First-principles data

Within ωB97M-V/SMD//B3LYP-D4, the second transition state in the aqueous cleavage of the Zn-O bond of Zn(OH)(H2O)2-OIn(OH)2(H2O) (a cluster model of an oxide of In, Ga, Zn or Sn, such as IGZO or ITO) by H3PO4 (3 further explicit waters, etchant at 1 mol/L, a path on which the metal first binds the new group; at this point: Zn-O breaks and H transfer) is found to have a Zn-O Wiberg bond order (bond to the leaving group) of 0.04, an intrinsic atomic orbital charge on the central Zn of 1.55 e and an intrinsic atomic orbital charge on the leaving O of -0.95 e.